formula & system & theory & remark & result \\
\hline
a-Nb₂O₅ & one Kr atom & transition-state theory on r2SCAN on r2SCAN+rVV10 geometries & not checked against measurements; a learned potential made the glass; uncertain by an order of magnitude or more; a real film may be far more permeable; in some cells one of the path's saddles is unconfirmed, so the barrier may be too low, or the gas only turns or shifts at the saddle & log10 of the permeability in mol/(m s Pa) (dilute gas, 25 °C, median over 5 cells) -67.7; log10 of the permeability in mol/(m s Pa) (dilute gas, 200 °C, median over 5 cells) -48.0; log10 of the permeability in mol/(m s Pa) (dilute gas, 400 °C, median over 5 cells) -38.0 \\
amorphous WO3 & one Ar atom, at one cell's bottleneck, centred 2.71 Å from the nearest atom of the undisturbed glass, closest contact Ar to O 2.97 Å & transition-state theory on r2SCAN+rVV10 & not checked against measurements; a learned potential made the glass; its cells are open ones, with large voids; a lower path may be missing; the top is approximate, as no saddle converged; uncertain by an order of magnitude or more; a real film may be far more permeable & log10 of the permeability in mol/(m s Pa) (that cell's, dilute gas, 200 °C) -12.2; log10 of the permeability in mol/(m s Pa) (that cell's, dilute gas, 400 °C) -12.5 \\